Task: estimate the vdW-DF-cx result for neutral antisite Se on the Te sublattice (Se_Te) (site 2 of 3) in Zn6S2SeTe3 (#8) (36-atom simulation cell, with respect to the elemental phases) (remark: doubtful: it includes the strain energy of another functional's geometry).
Answer: E_f -0.76 eV